{"formula": "ZnIn2SnP4", "sg": "I-42m", "case": "(102) surface", "xc": "band alignment in G0W0 (on r²SCAN's bands)", "ionisation energy by G0W0 [eV]": 5.94, "electron affinity by G0W0 [eV]": 4.41}
{"formula": "monoclinic Pt5Cu2", "sg": "C2/c, no. 15", "xc": "r2SCAN", "volume [Å³/atom]": 14.4}
{"formula": "cubic MgRhZn2", "sg": "Fm-3m, no. 225", "xc": "r2SCAN", "volume [Å³/atom]": 14.4}
{"formula": "hexagonal Y5Ga3", "sg": "P63/mcm, no. 193", "xc": "r2SCAN", "energy of formation [eV/atom]": -0.59}
{"formula": "hexagonal InZr4N3", "sg": "P63/mmc, no. 194", "case": "O interstitial (O_i)", "xc": "PBEsol", "binding energy of one added O atom [eV]": 2.81, "volume that one added O atom takes up [Å³]": 9.6, "change of the cell's net moment with one O atom added [μB]": 0.00}
{"formula": "cubic SrCaAl4", "sg": "F-43m, no. 216", "case": "(110) face", "xc": "r2SCAN", "surface energy [J/m2]": 0.94}
{"formula": "orthorhombic LiIn2S3Br", "sg": "Ima2, no. 46", "xc": "r²SCAN+rVV10", "energy of formation [eV/atom]": -1.04}
{"formula": "monoclinic ZrSe3", "sg": "P21/m, no. 11", "xc": "r²SCAN+rVV10", "energy of formation [eV/atom]": -1.24}
{"formula": "Mg3Zn12SnS16", "sg": "I-43m", "case": "(211) surface", "xc": "r2SCAN", "surface energy [J/m2]": 0.59}
{"formula": "CaSiO3", "sg": "P21/c", "xc": "r²SCAN+rVV10", "bulk modulus [GPa]": 104, "experiment": "CaSiO3 (perovskite, Pm-3m): bulk modulus = 232 GPa (X-ray diffraction compression)"}
{"formula": "tetragonal Ho2CuSb4", "sg": "P-4m2, no. 115", "xc": "r²SCAN+rVV10", "remark": "4f moments left out", "net moment [μB/atom]": 0.00}
{"formula": "Ca2AlTiO5", "sg": "Ima2", "xc": "r2SCAN", "energy of formation [eV/atom]": -3.27}
{"formula": "triclinic MoO(SO4)", "sg": "P-1, no. 2", "xc": "HSE06", "calculated band gap [eV]": 2.16}
{"formula": "monoclinic BaPd2Bi2", "sg": "P21/m, no. 11", "xc": "r2SCAN", "energy of formation [eV/atom]": -0.70}
{"formula": "tetragonal TmAgMo2O8", "sg": "P4/nnc, no. 126", "case": "nonmagnetic calculation", "xc": "r2SCAN", "volume [Å³/atom]": 12.8}
{"formula": "monoclinic La2IrGa", "sg": "P21/m, no. 11", "xc": "r²SCAN+rVV10", "bulk modulus [GPa]": 64}
{"formula": "tetragonal VNi12Ge3", "sg": "P4/mmm, no. 123", "xc": "r2SCAN", "calculated band gap [eV]": 0.00}
{"formula": "Ti2WGa", "sg": "Fm-3m", "xc": "r2SCAN", "bulk modulus [GPa]": 170}
{"formula": "MgV2O5", "sg": "Cmcm", "xc": "r2SCAN", "volume [Å³/atom]": 12.6}
{"formula": "triclinic AsTeSe2", "sg": "P1, no. 1", "xc": "r²SCAN+D4", "step in the vacuum level across a free layer [eV]": 0.56}
{"formula": "Li5Ni3Mn2O10", "sg": "P-1", "xc": "r²SCAN+U", "largest atomic moment [μB]": 2.60, "magnetisation [T]": 0.07}
{"formula": "CaSc2O4", "sg": "Pnma", "case": "(302) surface", "xc": "r2SCAN", "surface energy [J/m2]": 1.41}
{"formula": "tetragonal Ca2AuGa7", "sg": "P4mm, no. 99", "case": "(112) face", "xc": "r2SCAN", "remark": "on the Ga side of (112), next to Ga", "barrier to splitting adsorbed H2 in r2SCAN [eV]": 0.87, "barrier to splitting gaseous H2 in r2SCAN [eV]": 0.761, "transition-state energy for splitting H2 in r2SCAN [eV]": 0.76}
{"formula": "orthorhombic BaTe2O6", "sg": "Cmcm, no. 63", "case": "As at the Te position (As_Te)", "xc": "r²SCAN, against HSE06's band edges", "defect's donor level, below the conduction-band bottom [eV]": 1.84, "defect's acceptor level, above the valence-band top [eV]": 1.53, "defect's deepest level, from the nearer band edge [eV]": 1.53}